An O atom (bonded to 2 In and 1 Ga; 3.24 Å from the defect) at an O vacancy holding one H (charge -1; as H on metal; the missing O was bonded to 1 In, 2 Ga and 1 Zn; nearest metals Ga at 1.3 Å, In at 1.7 Å, Zn at 2.7 Å, Ga at 3.1 Å and Zn at 3.3 Å) in a-In–Ga–Zn–O with cation ratio In:Ga:Zn = 2:1:3 was studied in DFT-r2SCAN (remark: not checked against measurements; a learned potential made the glass; metals trap two of the electrons, and in HSE06 such forms are almost never as stable as charge +1; without the cell's charged background, about 0.2 eV higher per unit of positive charge; with the core hole its sign may differ), where its initial-state O 1s binding-energy shift (relative to its element's mean in the defect-free film) equals 0.29 eV and its initial-state O 1s binding-energy shift (relative to the same atom without the defect) equals -0.19 eV.

Within PBE0-D3(BJ)//ωB97X-D3(BJ), the gas-phase dissociation InMe2Et → InMeEt + CH3 (remark: not checked against measurements) is found to have a bond dissociation energy at 0 K of 2.58 eV.

P42/nmc ZrO2 containing 6.25 cation% Ge and non-compensating O vacancies on 1.56% of the O sublattice (zero stress, one Zr30Ge2O63 special quasirandom structure (SQS)) was studied in r2SCAN+rVV10 (remark: not checked against measurements), where its shortest edge of the pseudocubic cell equals 5.076 Å, its middle edge of the pseudocubic cell equals 5.078 Å and its longest edge of the pseudocubic cell equals 5.200 Å.

Cleavage on the (110) plane of TiAl3 (space group I4/mmm) (D022 structure) was studied in DFT-r2SCAN (remark: this method missed its lab check; may depend on the slab's thickness; r2SCAN probably overstates the clean faces' magnetism; leaves out plastic flow and lattice trapping), where its Griffith mode-I fracture toughness (lowest over the crack front's directions) equals 0.87 MPa m^0.5 and its Griffith mode-I fracture toughness (highest over the crack front's directions) equals 0.95 MPa m^0.5.

Within RPBE on rescaled r2SCAN geometries, decohesion between adjacent (311) planes in titanium carbide (TiC) (space group Fm-3m) (cleavage between adjacent C and Ti planes spaced 0.65 Å apart) (remark: not checked against measurements) is found to have a rigid work of separation (both faces together, unrelaxed) of 7.67 J/m² and a peak traction (in rigid separation, estimated at r2SCAN's peak opening) of 45.7 GPa.

the gas-phase reaction [InH2(NH2)]2 → 2 InH2(NH2) was studied in ωB97M-V//PBE0-D3(BJ) (remark: not checked against measurements), where its dissociation enthalpy at 298 K equals 206.1 kJ/mol, its Gibbs energy of reaction at 298 K and 1 bar equals 147 kJ/mol, its Gibbs energy of reaction at 500 K and 1 bar equals 107 kJ/mol and its Gibbs energy of reaction at 700 K and 1 bar equals 67 kJ/mol.

the surface reaction SiF4* → SiF3* + F* on the Si-terminated PtSi(011) surface (axes b < a < c) was studied in harmonic transition-state theory on RPBE//rev-vdW-DF2, where its log10 of the backward rate constant in s⁻¹ (300 °C, per site at unit coverages) equals -6.0 and its log10 of the reaction probability per collision from the gas (300 °C) equals -13.4.

Within ωB97M-V/SMD//B3LYP-D4, the aqueous cleavage of the Si-N bond of Si(OH)3-N(CH3)2 (a cluster model of SiCN) by HF (3 further explicit waters, etchant at 1 mol/L, associative path) (remark: this method missed its lab check; ωB97M-V's Si-N barriers are far below those from measured etch rates) is found to have a gas-phase electronic part of the Gibbs energy barrier at 25 °C of 46.4 kJ/mol, a continuum solvation part of the Gibbs energy barrier at 25 °C of -12.1 kJ/mol, a zero-point part of the Gibbs energy barrier at 25 °C of -11.3 kJ/mol, a thermal enthalpy part of the Gibbs energy barrier at 25 °C of 2.3 kJ/mol and an entropic (-TΔS) part of the Gibbs energy barrier at 25 °C of -6.9 kJ/mol.

A P-for-Hf substitution in monoclinic HfO2 (M_tot = 0 μ_B at q = +1, M_tot = 1 μ_B at q = 0, metastable state at q = +1) was studied in DFT-HSE06 (remark: one charge is never the lowest (negative U); from an extrapolated curve; such values missed their lab check), where its relaxation energy (charge 0, from the geometry of charge +1) equals 3.50 eV.

Within r2SCAN+rVV10, atomic S adsorbed on Ru(0001), with a quarter layer of O in hcp hollows (2×2) (coverage of 0.99 × 10¹⁴ cm⁻²) is found to have a shortest bond from adsorbate S to surface Ru of 2.31 Å.

Within transition-state theory on HSE06-D3(BJ)//r2SCAN+rVV10, the reaction SiHCl3(g) → SiHCl2* + Cl* (dissociative adsorption) at the two atoms of one dimer (bare Si and bare Si) on H-terminated Si(001)-(2×1) apart from the reaction site, with one C atom in the nearest equivalent top-layer site not bonded to the reaction site (2.36 nm² surface cell) (remark: r2SCAN+rVV10 missed its lab check on barriers) is found to have a log10 of the rate constant of crossing the barrier in s⁻¹ (from the adsorbed state, 800 °C) of 10.7 and a log10 of the rate constant of crossing the barrier in s⁻¹ (from the adsorbed state, 1000 °C) of 10.9.

Within transition-state theory on HSE06-D3(BJ)//r2SCAN+rVV10, the etch step (*Si)GeH(OH)2 + HCl(g) → *SiH + GeHCl(OH)2(g) (HCl breaking the last Ge-Si back bond) on Si(111), with one H on each top Si atom (1.15 nm² cell) (remark: r2SCAN+rVV10 missed its lab check on barriers) is found to have a log10 of the rate of crossing the barrier in s⁻¹ (from the gas at 1 Torr, per free site, 25 °C) of -19.0, a log10 of the rate of crossing the barrier in s⁻¹ (from the gas at 1 Torr, per free site, 250 °C) of -9.9, a log10 of the rate of crossing the barrier in s⁻¹ (from the gas at 1 Torr, per free site, 600 °C) of -5.0, a log10 of the rate constant of crossing the barrier in s⁻¹ (from the adsorbed state, 25 °C) of -15.0, a log10 of the rate constant of crossing the barrier in s⁻¹ (from the adsorbed state, 250 °C) of -3.4 and a log10 of the rate constant of crossing the barrier in s⁻¹ (from the adsorbed state, 600 °C) of 2.9.

HfO2 in the tetragonal P42/nmc phase with 6.25% cerium substitution on the cation sublattice (zero stress, one Hf30Ce2O64 special quasirandom structure (SQS)) was studied in DFT-HSE06 (remark: not checked against measurements), where its shortest edge of the pseudocubic cell equals 5.079 Å, its middle edge of the pseudocubic cell equals 5.082 Å and its longest edge of the pseudocubic cell equals 5.204 Å.

Within DFT (LDA), the antipolar Pbca phase of HfO2 with 25% Ge substitution on the cation sublattice (zero stress, one Hf24Ge8O64 special quasirandom structure (SQS)) (remark: not checked against measurements) is found to have a calculated band gap (counting any defect levels) of 3.05 eV.

The reaction Sn (adatom) + Ge (top layer) → Sn (top layer) + Ge (adatom) (an adatom's exchange into the top layer) on clean germanium-terminated silicon (001) surface, 2×1 (2.36 nm² surface cell) was studied in RPBE//r2SCAN+rVV10 (remark: not checked against measurements), where its reaction energy equals 0.39 eV and its reaction energy (to the product, at the best site found) equals 0.21 eV.

Within DFT-PBEsol, perovskite SrTiO3 ((110) film at 0% biaxial strain, space group R3c, pseudocubic axes a ≤ b) (remark: not checked against measurements; its symmetry isn't settled) is found to have a lattice constant a of 3.892 Å, a lattice constant b of 3.892 Å, a lattice constant c of 3.893 Å, a volume per formula unit of 58.96 Å³, a mean bond angle at the anions that join octahedra of 170.4 degrees and a largest deviation of a cell angle from 90° of 0.1 degrees.

Within ωB97X-D3(BJ), the product-side complex on the gas-phase ligand-exchange pathway from HfF4 + AlCl3 to HfClF3 + AlCl2F (spin multiplicity 1) is found to have an entropy at 298 K and 1 bar relative to the separated reactants of -151.2 J/(mol K), a F-Al distance (additional bond between the two reactants) of 1.78 Å, a F-Al Mayer bond order (additional bond between the two reactants) of 0.66 and a total Hirshfeld charge on the first reactant's atoms of 0.03 e.

the gas-phase dissociative ionization e⁻ + Si(NH2)(OMe)2 → Si(OMe)2⁺ + NH2 + 2 e⁻ was studied in ωB97M-V//ωB97X-D3(BJ) (remark: not checked against measurements), where its thermochemical threshold energy at 0 K equals 10.89 eV.

Within RPBE//rev-vdW-DF2, the transfer of N(CH3)2 from adsorbed Mo(N(CH3)2)(NH2) to the Mo/N-terminated β-Mo2N(001) surface to leave adsorbed Mo(NH2) (remark: this method puts whole depositions too far uphill) is found to have a reaction energy (each species adsorbed separately) of 1.11 eV.

Within r2SCAN+rVV10 with PBEsol's Born charges and ε∞, RP Sr3Hf2O7 (stress-free, space group Cmc21, the ideal Ruddlesden-Popper cell's axes a ≤ b, single domain at 0 K and fixed strain) (remark: not checked against measurements) is found to have a lowest principal static permittivity of 16.8, a middle principal static permittivity of 22.8 and a highest principal static permittivity of 32.1.

Within a mean-field microkinetic model on r2SCAN+rVV10//rev-vdW-DF2 (worse than guessing on published processes), the two-step (EtCp)2MoH2–H2O2 sequence for thermal ALD of Mo on Mo(110) (doses: 10 Pa for 2 s then 100 Pa for 10 s, with 5 s purges) (remark: this model missed its lab check; the precursor already loosens a ligand as it lands; the model has no sink for the precursor's carbon, so any that stays limits growth; saturation is unsure, as dense layers rebuild the surface; no growth of Mo, with solid MoO2 favoured; that may be false, as this functional puts deposition too far uphill; not yet steady) is found to have a net Mo growth per cycle (100 °C) of 0.00 atoms/nm².

Within DFT-r2SCAN, an N atom (bonded to 5 Ti at 2.06 to 2.15 Å and 1 Y at 2.87 Å; bonded to the added Y; in the electrode's outer plane) at Y on Hf's site (2.8 Å into the monoclinic HfO2(010) from the electrode's outer plane) in a stack of metal-insulator-metal stack of monoclinic (010) HfO2 with (001) TiN electrodes (remark: one small model of the interface; the stack has a lower, rebuilt form) is found to have a Bader charge of N (ground state) of -1.75 e.

Within r2SCAN-D4//ωB97X-D3(BJ), the gas-phase dissociative ionization e⁻ + HfCl4(py) → HfCl3(py) + Cl⁺ + 2 e⁻ (py: pyridine) (remark: not checked against measurements) is found to have a thermochemical threshold energy at 0 K of 17.54 eV.

Within DFT-PBEsol, the surface step with line direction [010] on the (100) plane of Ir (space group Fm-3m) (unreconstructed, monatomic height) (remark: not checked against measurements; not resolved from the numerical error) is found to have a step-step repulsion coefficient A (in an energy per length of A/w² for terraces of width w) of 298 meV Å.

the gas-phase protolysis Ir(EtCp)(cod) + N2H4 → Ir(NH2NH)(cod) + EtCpH (EtCpH: 1-ethylcyclopentadiene, cod: 1,5-cyclooctadiene) was studied in ωB97X-D3(BJ), where its Ir-N distance (new bond in the first product) equals 2.01 Å, its Ir-N Mayer bond order (new bond in the first product) equals 1.26, its Hirshfeld charge on the Ir in the first product equals 0.14 e, its H-C distance (new bond in the second product) equals 1.11 Å and its H-C Mayer bond order (new bond in the second product) equals 0.92.

Within r2SCAN-D4/SMD//B3LYP-D4, the aqueous-phase reaction of the [B(OH)2F-F]⁻ anion with water to break the B-F bond (3 further explicit waters, in pure water, dissociative path) (remark: this method missed its lab check) is found to have a Gibbs energy of the reactant complex relative to the separated reactants (25 °C) of 5.6 kJ/mol, a Gibbs energy of the first transition state relative to the separated reactants (B-F breaks, 25 °C) of 46.0 kJ/mol, a Gibbs energy of the intermediate relative to the separated reactants (with the bond broken and nothing in its place, 25 °C) of 14.9 kJ/mol, a Gibbs energy of the second transition state relative to the separated reactants (B-O forms, 25 °C) of 45.9 kJ/mol and a Gibbs energy of the product complex relative to the separated reactants (25 °C) of 25.4 kJ/mol.

Within r2SCAN+rVV10, an unsupported 5-cation-layer (110) slab cleaved from ferroelectric o-ZrO2 (Pca21) (polar axis ∥ c, adsorbate-free) (remark: not checked against measurements; the k-mesh can miss a band edge) is found to have an electron affinity (from the bulk band edge, face with the higher vacuum level) of 1.85 eV and an electron affinity (from the bulk band edge, face with the lower vacuum level) of 1.72 eV.

Within DFT-PBEsol, Zr-substituted perovskite CaTiO3 (6 Zr on Ti sites per 8 formula units) (SQS, no configurational averaging, zero stress, space group: P21, pseudocubic axes: a ≤ b ≤ c) (remark: not checked against measurements; includes local shifts around the defects) is found to have a mean polar displacement of Ti along a of 0.000 Å, a mean polar displacement of Ti along b of 0.000 Å and a mean polar displacement of Ti along c of 0.124 Å.

Within r2SCAN-D4/SMD//B3LYP-D4, the reaction between H2O2 and Ga(OH)2(OGa(OH)2(H2O))(H2O) in water yielding Ga(OH)2(OOH)(H2O) and Ga(OH)3(H2O) (pure water as a continuum only, non-dissociated solutes at 1 mol/L) (remark: checked against only a few measurements) is found to have a Gibbs energy of reaction at 25 °C of 52.2 kJ/mol.

Within DFT-HSE06, interstitial Ar in α-quartz SiO2 (space group P3221) is found to have a distance from the Ar atom to its nearest neighbour, O (charge 0) of 2.57 Å.

Within DFT-PBEsol, interstitial C segregated to the Al3Sc(111)/WC-structured TaN(0001) interface with N termination of the TaN (areal solute density 1/0.87 nm⁻², commensurate 1:4 surface cells, θ = 0°, ε(TaN) = -1.6%, -1.6%) (remark: the same calculation in r2SCAN missed its lab check; an idealized interface, with no sites tried inside the TaN; the conductor would break within itself first; the fracture surfaces are metastable) is found to have a Rice-Wang change in the work of separation per solute atom (negative if embrittling) (solute on the Al3Sc fracture surface) of -0.89 eV.

The reaction SiHCl3(g) + H* → SiHCl2* + HCl(g) (exchange with a surface group; the two bonds swap partners) at a surface Ge atom on hydrogen-passivated germanium (111) surface (1.25 nm² surface cell) was studied in transition-state theory on HSE06-D3(BJ)//r2SCAN+rVV10 (remark: not checked against measurements), where its log10 of the rate of crossing the barrier in s⁻¹ (from the gas at 1 Torr, per free site, 300 °C) equals -12.0, its log10 of the rate of crossing the barrier in s⁻¹ (from the gas at 1 Torr, per free site, 400 °C) equals -9.9, its log10 of the rate of crossing the barrier in s⁻¹ (from the gas at 1 Torr, per free site, 500 °C) equals -8.3, its log10 of the rate constant of crossing the barrier in s⁻¹ (from the adsorbed state, 300 °C) equals -4.0, its log10 of the rate constant of crossing the barrier in s⁻¹ (from the adsorbed state, 400 °C) equals -1.5 and its log10 of the rate constant of crossing the barrier in s⁻¹ (from the adsorbed state, 500 °C) equals 0.3.